Computed values

Compound  Space group  Case  Functional  Remark  Surface energy [J/m²]
RbY2TlS4  P-6m2, no. 187  (11-20) slab, d_slab = 6.0 Å  DFT (r2SCAN)  -  0.73
LaRhPdSi2  I-4m2, no. 119  (100) slab, d_slab = 4.1 Å  DFT (PBEsol)  -  1.59
InGaNAs  R3m, no. 160  (11-20) slab, d_slab = 3.7 Å  HISS  doubtful: it includes the strain energy of another functional's geometry  0.20
Cd2SnO4  C2/m, no. 12  (110) slab, d_slab = 12.5 Å  MACE-MPA-0 (machine-learned potential)  doubtful: the cells may differ in a second way, such as a distortion that only some of them made, so their differences needn't come from the stated change  0.42
BaPt3  R-3m  (10-10) surface, 6.6 Å film  HSE12s  doubtful: it includes the strain energy of another functional's geometry  1.39
LaRuGe3  I4mm, no. 107  (100) slab, d_slab = 4.4 Å  BLYP  doubtful: it includes the strain energy of another functional's geometry  0.62
Pt2Ag3  I4/mmm, no. 139  (101) slab, d_slab = 8.3 Å  WC  doubtful: it includes the strain energy of another functional's geometry  1.57
Cd3Zn2SeTe4  I-4m2  (100) surface, 4.4 Å film  hybrid DFT (HSE06)  -  0.19
VMo2  C2/m, no. 12  (001) slab, d_slab = 4.4 Å  hybrid DFT (HSE06)  doubtful: it includes the strain energy of another functional's geometry  3.18
Sc3In2Te6  C2/m, no. 12  (110) slab, d_slab = 11.9 Å  TM  doubtful: it includes the strain energy of another functional's geometry  0.44
Ni5Ga2Si  I4/mmm, no. 139  (100) slab, d_slab = 3.6 Å  hybrid DFT (HSE06)  doubtful: it includes the strain energy of another functional's geometry  1.63
LiBa2CuP2  P-6m2, no. 187  (11-20) slab, d_slab = 8.6 Å  DFT (r2SCAN)  -  0.71